Calculated properties

Ba2AsCl in #166
functional: HSEsol
formation energy: -1.91 eV/atom

CsTl4Cl5 in I4/m
functional: DFT (PBE)
formation energy: -1.24 eV/atom

MoP3S2 in #10
functional: r²SCAN+rVV10
density: 3.47 g/cm³
energy above competing phases: 53 meV/atom
cohesive energy: 4.24 eV/atom

FeB3O6 in #2
functional: r²SCAN+U
volume: 10.6 Å³/atom

Ra3Er4O9 in #146
functional: r2SCAN meta-GGA
density: 9.11 g/cm³
energy above competing phases: -40 meV/atom

Ba2SiTe4 in #11
functional: r2SCAN meta-GGA
formation energy: -1.29 eV/atom

Cs2ScTlH6 in #225
functional: r2SCAN meta-GGA
magnetic moment: 0.00 μB/atom

HgIn2S4 thiospinel
functional: DD-r²SCANH with spin-orbit coupling
theoretical band gap: 1.73 eV
experiment: band gap 2.0 eV (spinel)

TiCoGeH in #129
functional: r2SCAN meta-GGA
formation energy: -0.37 eV/atom

CsNb3O6 in #189
functional: r2SCAN meta-GGA
formation energy: -2.58 eV/atom

Cu2CoMnS4 in #121
functional: r2SCAN meta-GGA
density: 4.23 g/cm³
cohesive energy: 3.98 eV/atom
states at Fermi level: 0.447 per eV per atom

Si(CN2)2 in #118
functional: DFT (PBE)
formation energy: -0.16 eV/atom